We ran DFT (r2SCAN) on the point defect Ar_i in c-BN (ground-state configuration along the migration path) (remark: a rival form or path lies close; not checked against measurements) and found that its lowest principal elastic dipole moment at charge 0 (positive sign: defect expands the lattice) is 20.0 eV, its middle principal value of the elastic dipole tensor Pij at q = 0 (positive = expands the crystal) is 20.0 eV and its maximum eigenvalue of the elastic dipole tensor Pij for q = 0 (positive = expansive) is 105.2 eV.

We ran hybrid DFT (HSE06) on the (Ti_Si + As_Si) complex in 4H-SiC (ground-state structure at each charge state q) (remark: the pair may not be bound; not checked against measurements) and found that its lowest principal elastic dipole moment at charge +1 and EF = Ev (positive sign: defect expands the lattice) is 4.7 eV, its P2 (principal elastic dipole components ordered P1 ≤ P2 ≤ P3, positive = expansive), q = +1, EF = E_VBM is 12.9 eV and its largest principal value of the elastic dipole tensor in charge state +1 with the Fermi level at the VBM (positive for lattice expansion) is 13.2 eV.